compound, symmetry, system, method, remark, result
monoclinic HfO2, P21/c, "nearest-neighbor Lu_{Hf}–Ta_{Hf} pair, charge 0, atom: Ta with 7 O at 1.91 to 2.21 Å, part of the defect", HSE06 ΔSCF on r2SCAN geometries, "such values missed their lab check, which had only other elements; the frozen core may make Ta's shifts 10 to 20% too large", Ta 4f core-level binding energy shift relative to substitutional Ta on the Hf site in charge state +1 -0.30 eV
amorphous HfO2 between TaN(001) electrodes with 4.8 more O per nm², -, Ta atom (bonded to 2 O at 1.97 to 2.10 Å and 4 N at 2.00 to 2.16 Å; bonded to the added N; 0.6 Å outside the electrode's outer plane) at interstitial N (1.6 Å into the amorphous HfO2 from the electrode's outer plane) in a stack, LAK ΔSCF on r2SCAN geometries, "atoms' shifts narrowly missed their lab check; one small model of the interface; the stack has a lower, rebuilt form; includes a wider rearrangement of the stack", XPS binding-energy shift of Ta 4f from the same atom's defect-free value -0.42 eV
2H-MoS2, -, "nearest-neighbor N_{S}–Ta_{Mo} pair, 2H polytype, at the measured lattice, charge 0, atom: Ta with 1 N at 2.02 Å and 5 S at 2.45 to 2.49 Å, part of the defect", HSE06 ΔSCF on r2SCAN geometries, "such values missed their lab check, which had only other elements; the frozen core may make Ta's shifts 10 to 20% too large", Ta 4f core-level binding energy shift relative to substitutional Ta on the Mo site in charge state -1 0.48 eV